DFT (PBEsol) gives B11 TiAg (+3% biaxial strain in (001), no Poisson relaxation) a resistivity at 300 K of 11.1 μΩ cm.
DFT (PBEsol) gives B2 LuAu ((001)-plane biaxial strain: +1.5%) a resistivity at 300 K of 19.4 μΩ cm.
DFT (PBEsol) gives LuCu₂Si₂ (space group I4/mmm) (with the lattice vectors of CaCu₂Si₂) a resistivity at 300 K of 11.6 μΩ cm.
DFT (PBEsol) gives NaCl-type hafnium monoboride a resistivity at 300 K of 8.5 μΩ cm.